Computed values

SnWO$_5$ (space group C2), Al$_{Sn}$, on 1 of 4 sublattice sites by DFT-r2SCAN -> substitutional energy -1.72 eV